Calculated properties

We ran DFT-r2SCAN on AlTa3 (Pm-3n, no. 223) and found that its DOS near E_F (about ±0.2 eV) is 1.333 states/eV per atom, its elastic modulus C11 is 295.1 GPa, its elastic modulus C12 is 130.8 GPa and its elastic modulus C44 is -1554 GPa.
We ran PBEsol+D3(BJ) on AlInZnO4 (Imma, no. 74) (-4.5% axial strain in the [010] direction) (remark: doubtful) and found that its hole eff. mass (directional harmonic avg.) is 1.711 m₀.
We ran WC on stannite HgCu2SiTe4 (I-42m, no. 121) and found that its atomic volume is 28.0 Å^3/atom.
We ran PET-MAD-S 1.6 (machine-learned potential) on WHfCN (P4/mmm, no. 123) and found that its VRH shear modulus G is 119.6 GPa, its Young's modulus (Voigt–Reuss–Hill average) is 312.4 GPa, its elastic modulus C11 is 485.9 GPa, its elastic modulus C12 is 289.4 GPa, its elastic modulus C13 is 93.25 GPa and its elastic modulus C33 is 506.5 GPa.